the reaction of Nb(OH)F4 with H2O to form Nb(OH)2F3 and HF in the gas phase was studied in ωB97M-V//ωB97X-D3(BJ) (remark: this method missed its lab check on activation energies; the saddle lies below the separated products), where its H(TS) − H(separated reactants) at 298 K on the singlet (S = 0) surface equals 3.9 kJ/mol.
Within ωB97M-V//ωB97X-D3(BJ), the gas-phase protolysis Cu(P(CH3)3)Cp + HCl → Cu(P(CH3)3)Cl + CpH (remark: this method missed its lab check on activation energies) is found to have a H(TS) − H(separated reactants) at 298 K on the singlet (S = 0) surface of 4.2 kJ/mol.
the gas-phase protolysis Ni(CH2CHCH2)2 + HBr → Ni(CH2CHCH2)Br + CH3CHCH2 was studied in PBE0-D3(BJ)//ωB97X-D3(BJ) (remark: the same calculation in ωB97M-V missed its lab check on activation energies), where its H(TS) − H(separated reactants) at 298 K on the singlet (S = 0) surface equals 10.5 kJ/mol.
Within ωB97M-V//ωB97X-D3(BJ), the reaction of WO(OH)2F2 with H2O to form WO(OH)3F and HF in the gas phase (remark: this method missed its lab check on activation energies; the saddle lies below the separated products) is found to have a H(TS) − H(separated reactants) at 298 K on the singlet (S = 0) surface of -2.2 kJ/mol.
the gas-phase ligand exchange Co(acac)2 + SiH2Cl2 → Co(acac)Cl + SiH2ClOC(CH3)(CHC(CH3)(O)) (acac: acetylacetonate) was studied in PW6B95-D3(BJ)//ωB97X-D3(BJ) (remark: not checked against measurements; the saddle lies below the separated products), where its ΔH‡ for the quartet channel at T = 298 K referenced to the isolated reactants equals 17.6 kJ/mol.
Within PBE0-D3(BJ)//ωB97X-D3(BJ), Co(tmeda)Cl2 + CH3 → Co(CH3N(CH2)CH2CH2N(CH3)CH3)Cl2 + CH4 (gas-phase abstraction) (tmeda: tetramethylethylenediamine) (remark: the same calculation in ωB97M-V missed its lab check on activation energies; spin-contaminated) is found to have an activation enthalpy at 298 K relative to the separated reactants on the triplet surface of 32.2 kJ/mol.
Within ωB97M-V//ωB97X-D3(BJ), the reaction of MoBr4 with CH3OH to form Mo(CH3O)Br3 and HBr in the gas phase (remark: this method missed its lab check on activation energies; the saddle lies below the separated products) is found to have an activation enthalpy at 298 K relative to the separated reactants on the triplet surface of 5.0 kJ/mol.
Within ωB97M-V//ωB97X-D3(BJ), the gas-phase protolysis Rh(C2H4)2Cp + CH3C(O)OH → Rh(CH3C(O)O)(C2H4)2 + CpH (remark: this method missed its lab check on activation energies; part of the path wasn't followed, so the barrier may be higher) is found to have a H(TS) − H(separated reactants) at 298 K on the singlet (S = 0) surface of 110.7 kJ/mol.
the exchange reaction TaH(CH3O)4(g) + SiH4(g) → TaH2(CH3O)3(g) + SiH3OCH3(g) was studied in r2SCAN-D4//ωB97X-D3(BJ) (remark: not checked against measurements; the saddle lies below the separated products), where its H(TS) − H(separated reactants) at 298 K on the singlet (S = 0) surface equals 35.2 kJ/mol.
the exchange reaction SiF(CH3)3(g) + Al(CH3)3(g) → Si(CH3)4(g) + Al(CH3)2F(g) was studied in r2SCAN-D4//ωB97X-D3(BJ) (remark: not checked against measurements), where its H(TS) − H(separated reactants) at 298 K on the singlet (S = 0) surface equals 60.3 kJ/mol.
Within ωB97M-V//ωB97X-D3(BJ), the reaction of GeH3NH2 with NH3 to form GeH2(NH2)2 and H2 in the gas phase (remark: this method missed its lab check on activation energies) is found to have a H(TS) − H(separated reactants) at 298 K on the singlet (S = 0) surface of 177.4 kJ/mol.
Within CCSD(T)//ωB97X-D3(BJ), the reaction of BBrF2 with HF to form BF3 and HBr in the gas phase (remark: the same calculation in ωB97M-V missed its lab check on activation energies; its basis overbinds saddles with such heavy atoms, so the barrier is probably too low) is found to have a H(TS) − H(separated reactants) at 298 K on the singlet (S = 0) surface of 46.1 kJ/mol.